Sn2GaNaF8 [No. 2] was studied in DFT-r2SCAN, where its electron effective mass equals 0.98 m_e. Ni2Al9 [P21/c] was studied in DFT-r2SCAN (remark: metallic, and in good metals electrons carry most of the heat), where its bulk over shear modulus equals 1.85, its longitudinal sound speed equals 7.26 km/s, its transverse sound speed equals 4.07 km/s, its mean sound speed equals 4.53 km/s, its Debye temperature equals 548 K and its minimum lattice thermal conductivity equals 1.4 W/(m K). Within DFT-r2SCAN, Au3PtBa2Ge4 [No. 115] is found to have a states at Fermi level with spin-orbit coupling of 0.50 per eV per atom. Within DFT-HSE06, Ru2RhSr3O9 [No. 164] is found to have a calculated band gap of 0.00 eV. CdIn2NpCl8 [P2/m] was studied in r²SCAN+rVV10, where its volume equals 30.3 Å³/atom. Within DFT-HSE06, AgBaLiGeS4 [No. 82] is found to have a calculated band gap of 2.55 eV. BaIr2Ga2B [P4/mmm] was studied in DFT-r2SCAN, where its shear modulus equals 41.3 GPa, its Young's modulus equals 108 GPa, its Poisson ratio equals 0.31, its density equals 10.2 g/cm³, its hydrostatic bulk modulus equals 75.1 GPa and its universal anisotropy index equals 7.1. Within DFT-HSE06, MgMo2O7 (magnesium dimolybdate) [No. 14] is found to have a calculated least direct gap of 5.11 eV and a calculated band gap with spin-orbit coupling of 5.11 eV.